Relaxed structures from a DFT study of the aqueous cleavage of the Sn-O bond of Sn(OH)3-OSn(OH)3 (a cluster model of SnO2) by OH⁻; 4 further explicit waters, hydrolysis

They can include metastable forms and fragments. Learned potentials proposed many of the starting structures.

The products' complex (15 H, 12 O and 2 Sn atoms, charge -1, singlet), relaxed in B3LYP-D4 in a continuum of water:
29
pbc="F F F"
O -0.153 -0.852 1.909
Sn -1.498 0.74 1.899
O -0.7 1.476 3.641
O 0.147 1.923 0.952
O -2.636 2.435 1.682
Sn 1.632 -0.665 -1.765
O 3.338 -1.774 -1.566
O 0.658 -1.878 -0.218
O 1.999 0.576 -0.165
O -0.288 0.419 -1.888
O -1.988 0.173 -0.056
O -2.928 -0.457 2.757
O 2.451 0.673 -3.067
O 0.741 -1.886 -3.141
H 0.326 -1.418 0.671
H -1.119 1.032 4.393
H 0.882 1.383 0.475
H 3.23 -2.444 -0.873
H -0.082 -2.401 -0.565
H 2.759 1.149 -0.347
H -0.762 0.231 -2.713
H -2.344 -0.729 -0.068
H -3.158 2.37 0.868
H 1.375 -2.562 -3.427
H -3.765 0.027 2.825
H 0.564 -0.711 2.546
H 2.481 0.298 -3.961
H -0.982 0.292 -1.111
H -0.18 2.577 0.314

The reactants' complex (15 H, 12 O and 2 Sn atoms, charge -1, singlet), relaxed in B3LYP-D4 in a continuum of water:
29
pbc="F F F"
O -0.92 3.012 1.361
Sn 0.306 2.055 0.045
O 1.351 3.803 -0.067
O -0.851 2.166 -1.649
O -0.736 0.235 0.552
Sn -0.205 -1.841 0.547
O 1.574 -1.179 1.37
O -1.979 -1.995 -0.499
O -0.997 -2.173 2.398
O 0.378 -3.781 0.285
O -1.458 -0.354 -2.662
O 1.588 1.348 1.753
O 0.773 -1.348 -1.399
O 1.695 1.009 -1.071
H -1.542 2.381 1.753
H 2.064 3.722 -0.717
H -1.65 2.691 -1.485
H 1.208 1.573 2.619
H -2.141 -2.916 -0.757
H -1.877 -2.572 2.32
H 0.865 -3.881 -0.547
H -1.849 -0.88 -1.924
H -1.652 0.308 0.236
H 1.254 -0.451 -1.28
H 1.624 0.32 1.704
H 2.577 1.055 -0.672
H 0.052 -1.11 -2.038
H -1.301 0.549 -2.285
H 1.846 -1.746 2.108
